1. Ga6Ni4La (P-6m2): r²SCAN (remark: metallic, and in good metals electrons carry most of the heat) bulk-to-shear modulus ratio 2.33, longitudinal sound velocity 4.97 km/s, speed of sound (transverse waves) 2.60 km/s, Debye velocity 2.91 km/s, Debye temperature T_D 351 K, theoretical minimum κ_L 0.93 W/mK
2. SnNi (P6/mmm): r²SCAN (remark: metallic, and in good metals electrons carry most of the heat) bulk-to-shear modulus ratio 2.44, longitudinal sound velocity 4.73 km/s, speed of sound (transverse waves) 2.43 km/s, Debye velocity 2.72 km/s, Debye temperature T_D 315 K, theoretical minimum κ_L 0.81 W/mK
3. RhCoGe2 (Pmc21): r²SCAN (remark: metallic, and in good metals electrons carry most of the heat) bulk-to-shear modulus ratio 1.85, longitudinal sound velocity 5.50 km/s, speed of sound (transverse waves) 3.08 km/s, Debye velocity 3.43 km/s, Debye temperature T_D 424 K, theoretical minimum κ_L 1.1 W/mK
4. KF (Pm-3m): r²SCAN bulk-to-shear modulus ratio 1.96, longitudinal sound velocity 4.89 km/s, speed of sound (transverse waves) 2.69 km/s, Debye velocity 3.00 km/s, Debye temperature T_D 354 K, theoretical minimum κ_L 0.90 W/mK; vs lab value: KF (Fm-3m): longitudinal speed of sound = 4.64 km/s (298 K), Debye temperature = 336 K (calorimetric, low-temperature limit); KF (rock salt, Fm-3m): transverse speed of sound = 2.571 km/s (295 K, Hill average of single-crystal constants, ultrasonic pulse)
5. AgSb2Te3 (Immm): r²SCAN+rVV10 (remark: metallic, and in good metals electrons carry most of the heat) bulk-to-shear modulus ratio 2.88, longitudinal sound velocity 3.38 km/s, speed of sound (transverse waves) 1.65 km/s, Debye velocity 1.85 km/s, Debye temperature T_D 180 K, theoretical minimum κ_L 0.40 W/mK
6. Np3CaK4O12 (Im-3m): r²SCAN bulk-to-shear modulus ratio 1.87, longitudinal sound velocity 5.57 km/s, speed of sound (transverse waves) 3.11 km/s, Debye velocity 3.46 km/s, Debye temperature T_D 413 K, theoretical minimum κ_L 1.1 W/mK
7. LaMnCoGe2 (I-4m2): r²SCAN (remark: metallic, and in good metals electrons carry most of the heat) bulk-to-shear modulus ratio 1.36, longitudinal sound velocity 5.02 km/s, speed of sound (transverse waves) 3.06 km/s, Debye velocity 3.38 km/s, Debye temperature T_D 381 K, theoretical minimum κ_L 0.89 W/mK
8. La10Si17 (Imm2): r²SCAN (remark: metallic, and in good metals electrons carry most of the heat) bulk-to-shear modulus ratio 1.48, longitudinal sound velocity 5.47 km/s, speed of sound (transverse waves) 3.26 km/s, Debye velocity 3.61 km/s, Debye temperature T_D 376 K, theoretical minimum κ_L 0.82 W/mK
9. Y2RuGa3 (P63/mmc): r²SCAN (remark: metallic, and in good metals electrons carry most of the heat) bulk-to-shear modulus ratio 1.71, longitudinal sound velocity 5.12 km/s, speed of sound (transverse waves) 2.94 km/s, Debye velocity 3.26 km/s, Debye temperature T_D 367 K, theoretical minimum κ_L 0.87 W/mK
10. In5Co2Zr4 (P2/m): r²SCAN (remark: metallic, and in good metals electrons carry most of the heat) bulk-to-shear modulus ratio 1.64, longitudinal sound velocity 4.79 km/s, speed of sound (transverse waves) 2.78 km/s, Debye velocity 3.08 km/s, Debye temperature T_D 337 K, theoretical minimum κ_L 0.77 W/mK
11. Na4Mn2P2O7F6 (P2/c): r²SCAN+U bulk-to-shear modulus ratio 2.38, longitudinal sound velocity 5.14 km/s, speed of sound (transverse waves) 2.67 km/s, Debye velocity 2.99 km/s, Debye temperature T_D 387 K, theoretical minimum κ_L 1.1 W/mK
12. RhBiTe (P213): r²SCAN bulk-to-shear modulus ratio 1.73, longitudinal sound velocity 4.21 km/s, speed of sound (transverse waves) 2.40 km/s, Debye velocity 2.67 km/s, Debye temperature T_D 277 K, theoretical minimum κ_L 0.61 W/mK
13. AuAg2Ba (R3m): r²SCAN (remark: metallic, and in good metals electrons carry most of the heat) bulk-to-shear modulus ratio 2.48, longitudinal sound velocity 2.96 km/s, speed of sound (transverse waves) 1.52 km/s, Debye velocity 1.70 km/s, Debye temperature T_D 169 K, theoretical minimum κ_L 0.37 W/mK
14. C26H28CoN4O12 (P-1): r²SCAN+rVV10 bulk-to-shear modulus ratio 2.52, longitudinal sound velocity 4.39 km/s, speed of sound (transverse waves) 2.23 km/s, Debye velocity 2.50 km/s, Debye temperature T_D 352 K, theoretical minimum κ_L 1.1 W/mK
15. C7H14BiNO2S2 (P21): r²SCAN+rVV10 bulk-to-shear modulus ratio 2.02, longitudinal sound velocity 2.97 km/s, speed of sound (transverse waves) 1.62 km/s, Debye velocity 1.81 km/s, Debye temperature T_D 249 K, theoretical minimum κ_L 0.74 W/mK
16. Sc2Pd2Ge (C2/c): r²SCAN (remark: metallic, and in good metals electrons carry most of the heat) bulk-to-shear modulus ratio 2.93, longitudinal sound velocity 5.01 km/s, speed of sound (transverse waves) 2.42 km/s, Debye velocity 2.72 km/s, Debye temperature T_D 311 K, theoretical minimum κ_L 0.81 W/mK
17. AlGaMgO4 (P4122): r²SCAN bulk-to-shear modulus ratio 2.02, longitudinal sound velocity 8.50 km/s, speed of sound (transverse waves) 4.65 km/s, Debye velocity 5.18 km/s, Debye temperature T_D 718 K, theoretical minimum κ_L 2.1 W/mK
18. Zn2Ni9Fe (P4/mmm): r²SCAN (remark: metallic, and in good metals electrons carry most of the heat) bulk-to-shear modulus ratio 2.28, longitudinal sound velocity 5.88 km/s, speed of sound (transverse waves) 3.09 km/s, Debye velocity 3.46 km/s, Debye temperature T_D 464 K, theoretical minimum κ_L 1.4 W/mK
19. Na3B3O7H2 (Pnma): r²SCAN bulk-to-shear modulus ratio 2.41, longitudinal sound velocity 6.04 km/s, speed of sound (transverse waves) 3.12 km/s, Debye velocity 3.50 km/s, Debye temperature T_D 483 K, theoretical minimum κ_L 1.5 W/mK
20. Mg3ZrIn4 (I4/mmm): r²SCAN (remark: metallic, and in good metals electrons carry most of the heat) bulk-to-shear modulus ratio 2.63, longitudinal sound velocity 3.97 km/s, speed of sound (transverse waves) 1.99 km/s, Debye velocity 2.24 km/s, Debye temperature T_D 238 K, theoretical minimum κ_L 0.56 W/mK
21. PtCu2Ag (Cmmm): r²SCAN (remark: metallic, and in good metals electrons carry most of the heat) bulk-to-shear modulus ratio 3.19, longitudinal sound velocity 4.35 km/s, speed of sound (transverse waves) 2.04 km/s, Debye velocity 2.30 km/s, Debye temperature T_D 286 K, theoretical minimum κ_L 0.82 W/mK
22. CuHf3C (Cmcm): r²SCAN (remark: metallic, and in good metals electrons carry most of the heat) bulk-to-shear modulus ratio 1.82, longitudinal sound velocity 4.70 km/s, speed of sound (transverse waves) 2.65 km/s, Debye velocity 2.94 km/s, Debye temperature T_D 345 K, theoretical minimum κ_L 0.86 W/mK
23. C7H6N4Zn (C2/c): r²SCAN+rVV10 bulk-to-shear modulus ratio 3.55, longitudinal sound velocity 3.97 km/s, speed of sound (transverse waves) 1.80 km/s, Debye velocity 2.03 km/s, Debye temperature T_D 266 K, theoretical minimum κ_L 0.82 W/mK
24. Hg2MgTe3 (Cmc21): r²SCAN+rVV10 bulk-to-shear modulus ratio 3.28, longitudinal sound velocity 2.97 km/s, speed of sound (transverse waves) 1.38 km/s, Debye velocity 1.56 km/s, Debye temperature T_D 143 K, theoretical minimum κ_L 0.30 W/mK
25. Al4Ag3MgBa2 (P-4m2): r²SCAN (remark: metallic, and in good metals electrons carry most of the heat) bulk-to-shear modulus ratio 2.54, longitudinal sound velocity 3.94 km/s, speed of sound (transverse waves) 2.00 km/s, Debye velocity 2.25 km/s, Debye temperature T_D 231 K, theoretical minimum κ_L 0.53 W/mK
26. CrFeRuGe (F-43m): r²SCAN (remark: metallic, and in good metals electrons carry most of the heat) bulk-to-shear modulus ratio 1.66, longitudinal sound velocity 6.35 km/s, speed of sound (transverse waves) 3.67 km/s, Debye velocity 4.07 km/s, Debye temperature T_D 523 K, theoretical minimum κ_L 1.4 W/mK
27. CuBa2Ge2Si (Fmmm): r²SCAN (remark: metallic, and in good metals electrons carry most of the heat) bulk-to-shear modulus ratio 1.33, longitudinal sound velocity 4.48 km/s, speed of sound (transverse waves) 2.74 km/s, Debye velocity 3.03 km/s, Debye temperature T_D 303 K, theoretical minimum κ_L 0.63 W/mK
28. TiSbS3 (Pnma): r²SCAN+rVV10 bulk-to-shear modulus ratio 1.48, longitudinal sound velocity 4.26 km/s, speed of sound (transverse waves) 2.54 km/s, Debye velocity 2.81 km/s, Debye temperature T_D 302 K, theoretical minimum κ_L 0.68 W/mK
29. Sn12Ga4Ba (Im-3): r²SCAN (remark: metallic, and in good metals electrons carry most of the heat) bulk-to-shear modulus ratio 4.23, longitudinal sound velocity 3.15 km/s, speed of sound (transverse waves) 1.34 km/s, Debye velocity 1.51 km/s, Debye temperature T_D 149 K, theoretical minimum κ_L 0.35 W/mK
30. yttrium ultraphosphate (C2/c): r²SCAN bulk-to-shear modulus ratio 1.64, longitudinal sound velocity 6.08 km/s, speed of sound (transverse waves) 3.52 km/s, Debye velocity 3.91 km/s, Debye temperature T_D 497 K, theoretical minimum κ_L 1.3 W/mK
31. AlMn8NbHf2 (P3m1): r²SCAN (remark: metallic, and in good metals electrons carry most of the heat) bulk-to-shear modulus ratio 1.09, longitudinal sound velocity 4.78 km/s, speed of sound (transverse waves) 3.07 km/s, Debye velocity 3.38 km/s, Debye temperature T_D 408 K, theoretical minimum κ_L 1.0 W/mK
32. copper(II) molybdate-III: r²SCAN bulk-to-shear modulus ratio 1.97, longitudinal sound velocity 5.63 km/s, speed of sound (transverse waves) 3.10 km/s, Debye velocity 3.45 km/s, Debye temperature T_D 460 K, theoretical minimum κ_L 1.3 W/mK